With PBEsol on r²SCAN geometries, we obtain for one impact of a neutral 15 eV Ar atom on adsorbate-free W(110) (incident along the normal, on a line that passes 0.87 Å from W at the top and 0.84 Å from W 2.1 Å below the top, slab at 0 K, at the moment of the greatest force on the projectile) (remark: not checked against measurements; one trajectory, not a mean) an E_pot relative to the resting slab plus the isolated projectile of 10.09 eV.

With r²SCAN, we obtain for one impact of a neutral 5 eV H atom on bare Si(100), with buckled dimers (p(2×2)) (incident along the normal, on a line that passes 1.79 Å from Si at the top and 0.84 Å from Si 1.4 Å below the top, slab at 0 K, at the moment of the greatest force on the projectile) (remark: not checked against measurements; one trajectory, not a mean) an E_pot relative to the resting slab plus the isolated projectile of 4.51 eV.